First-principles data

Task: estimate the r2SCAN+rVV10 result for tetragonal Zn₄MnIn₂Te₈ (space group I4̄m2).
Answer: crystal density 5.59 g cm⁻³, decomposition energy (negative if stable) 19 meV atom⁻¹ and cohesive energy E_c 2.86 eV per atom

Task: estimate the r²SCAN result for tetragonal TiTa₈ (space group I4/mmm).
Answer: average volume per atom 18 Å³ per atom